Simulation summary

## atomic N adsorbate on the Rh(111) slab, the most weakly bound atom of an adsorbed layer of 10.6 N atoms/nm² (6 per cell), with the others left on the surface, most stable site
rev-vdW-DF2 results
remark: metastable, as a structure with two adatoms bonded lies lower
largest displacement of a host atom (in the cell, from all its N atoms together): 0.27 Å
strain energy of the host lattice (in the cell, from all its N atoms together): 1.03 eV